Computed values

r2SCAN with HSE06's shift gives amorphous Ga0.3Ge0.28Se0.42 (remark: a learned potential made the glass; this method failed a lab check: Tauc gap, between like materials) a calculated optical band gap E_g from the Tauc plot of 1.05 eV.
r2SCAN+D3 gives amorphous Ge18As16Si15Te41.8Se9.2 (remark: a learned potential made the glass) a formation energy of 0.0107 eV per atom.